Calculated properties

| Formula | Space group | Case | Functional | Result |
|---|---|---|---|---|
| orthorhombic Tl2VCl3F3 | No. 42 | - | optB86b-vdW+U | magnetization M 0.11 μ_B/atom |
| hexagonal Ta3V2CN4 | No. 187 | - | PBEsol+DMFT | largest screened d-shell local moment in the paramagnetic phase 0.201 μB; largest instantaneous d-shell magnetic moment 1.731 μB |
| (110) orthorhombic B2NP surface | No. 26 | 7.5 Å film | r²SCAN | CBM depth below vacuum 3.99 eV |
| ZrNb2C2 | Immm | (100) surface, 4.8 Å film | r²SCAN | electronic density of states near the Fermi level (within about 0.2 eV) 0.720 states/eV per atom |
| (10-10) hexagonal ZrRhGa surface | No. 189 | 6.2 Å film | r²SCAN | vacuum work function 3.86 eV |
| hexagonal InVSe2 | No. 187 | Zn_In center, 1 in 9 | PBEsol | ΔE_sub 0.61 eV |
| (110) monoclinic CaTi2WO8 surface | No. 12 | 14.1 Å film | HSE06 | average distance from each atom to its closest neighbor 1.850 Å; film thickness (nucleus to nucleus) 12.87 Å; smallest interatomic separation 1.669 Å |
| SnZnTe2 | P63mc | sheet, 1 layer | optB86b-vdW | calculated bandgap energy 1.03 eV |
| Na3Ba3AsSb2 | - | (10-10) film, about 7 Å thick (on the ordered crystal's own axes), with Sr for the outermost Ba | r²SCAN | ionization energy 3.31 eV |
| (100) tetragonal FrLiPo surface | No. 129 | 15.4 Å film | optB86b-vdW | CBM depth below vacuum 2.66 eV |
| Ta4CN | C2/m | neutral H interstitial, 36-atom cell | SG4 | electronic density of states near the Fermi level (within about 0.4 eV) 0.366 states/eV per atom |
| (101) tetragonal Mg4GaSn surface | No. 123 | 15.2 Å film | r²SCAN | average distance from each atom to its closest neighbor 2.791 Å; film thickness (nucleus to nucleus) 12.90 Å; smallest interatomic separation 2.701 Å |